DFT results

Task: estimate the SCAN result for Ba2PtCu [P21/m] (remark: doubtful: it includes the strain energy of another functional's geometry).
Answer: formation energy -0.52 eV/atom